Computed values

| crystal | space group | case | method | remark | result |
|---|---|---|---|---|---|
| Al$_{5}$W | No. 182 | V$_{\mathrm{Al}}$ center, Wyckoff multiplicity 6, site symmetry .2. | r²SCAN + dilute-defect thermodynamics | this method missed its lab check on diffusion in compounds | Arrhenius formation energy at 300 °C at exact stoichiometry 1.46 eV; effective defect formation energy E$_{f}$,eff from the local Arrhenius slope of concentration at 300 °C, off-stoichiometric with 0.2 at.% excess Al 1.70 eV; effective defect formation energy E$_{f}$,eff from the local Arrhenius slope of concentration at 300 °C, off-stoichiometric with 0.2 at.% excess W 1.16 eV |
| Al$_{3}$Ta (tantalum trialuminide) | No. 139 | antisite–interstitial pair (Ta_Al + Al_i), minimum-energy arrangement from the configurations searched, D022-type crystal | PBEsol + dilute-defect thermodynamics | not checked against measurements | Arrhenius formation energy at 300 °C at exact stoichiometry 5.84 eV; effective defect formation energy E$_{f}$,eff from the local Arrhenius slope of concentration at 300 °C, off-stoichiometric with 0.2 at.% excess Al 7.13 eV; effective defect formation energy E$_{f}$,eff from the local Arrhenius slope of concentration at 300 °C, off-stoichiometric with 0.2 at.% excess Ta 4.87 eV |
| W$_{5}$Si$_{3}$ (pentatungsten trisilicide) | No. 140 | antisite–interstitial pair (W_Si + Si_i), minimum-energy arrangement from the configurations searched | PBEsol + dilute-defect thermodynamics | not checked against measurements | Arrhenius formation energy at 300 °C at exact stoichiometry 5.29 eV; effective defect formation energy E$_{f}$,eff from the local Arrhenius slope of concentration at 300 °C, off-stoichiometric with 0.2 at.% excess Si 5.85 eV; effective defect formation energy E$_{f}$,eff from the local Arrhenius slope of concentration at 300 °C, off-stoichiometric with 0.2 at.% excess W 5.07 eV |
| CaSi$_{2}$ (calcium disilicide) | No. 166 | Ca$_{\mathrm{Si}}$ center, multiplicity 6, site-symmetry group 3m, ground-state configuration from the search | r²SCAN + dilute-defect thermodynamics | not checked against measurements | Arrhenius formation energy at 300 °C at exact stoichiometry 4.06 eV; effective defect formation energy E$_{f}$,eff from the local Arrhenius slope of concentration at 300 °C, off-stoichiometric with 0.2 at.% excess Ca 1.10 eV; effective defect formation energy E$_{f}$,eff from the local Arrhenius slope of concentration at 300 °C, off-stoichiometric with 0.2 at.% excess Si 5.54 eV |
| Al$_{3}$Zr (zirconium trialuminide) | No. 221 | Al$_{\mathrm{Zr}}$ center | RPBE + dilute-defect thermodynamics | not checked against measurements | Arrhenius formation energy at 300 °C at exact stoichiometry 1.45 eV; effective defect formation energy E$_{f}$,eff from the local Arrhenius slope of concentration at 300 °C, off-stoichiometric with 0.2 at.% excess Al 0.67 eV; effective defect formation energy E$_{f}$,eff from the local Arrhenius slope of concentration at 300 °C, off-stoichiometric with 0.2 at.% excess Zr 2.22 eV |
| Al4Ca | I4/mmm | Ca vacancy | RPBE + dilute-defect thermodynamics | the same calculation in r2SCAN missed its lab check on diffusion in compounds | Arrhenius formation energy at 300 °C at exact stoichiometry 0.46 eV; effective defect formation energy E$_{f}$,eff from the local Arrhenius slope of concentration at 300 °C, off-stoichiometric with 0.2 at.% excess Al -0.05 eV; effective defect formation energy E$_{f}$,eff from the local Arrhenius slope of concentration at 300 °C, off-stoichiometric with 0.2 at.% excess Ca 2.64 eV |
| Al$_{3}$Li | No. 221 | Al$_{\mathrm{i}}$ center, lowest-energy non-dumbbell interstitial found, in an open site | RPBE + dilute-defect thermodynamics | not checked against measurements | Arrhenius formation energy at 300 °C at exact stoichiometry 2.24 eV; effective defect formation energy E$_{f}$,eff from the local Arrhenius slope of concentration at 300 °C, off-stoichiometric with 0.2 at.% excess Al 2.22 eV; effective defect formation energy E$_{f}$,eff from the local Arrhenius slope of concentration at 300 °C, off-stoichiometric with 0.2 at.% excess Li 2.25 eV |
| Zr$_{3}$Al | No. 221 | V$_{\mathrm{Zr}}$ center | RPBE + dilute-defect thermodynamics | the same calculation in r2SCAN missed its lab check on diffusion in compounds | Arrhenius formation energy at 300 °C at exact stoichiometry 1.96 eV; effective defect formation energy E$_{f}$,eff from the local Arrhenius slope of concentration at 300 °C, off-stoichiometric with 0.2 at.% excess Al 1.76 eV; effective defect formation energy E$_{f}$,eff from the local Arrhenius slope of concentration at 300 °C, off-stoichiometric with 0.2 at.% excess Zr 2.16 eV |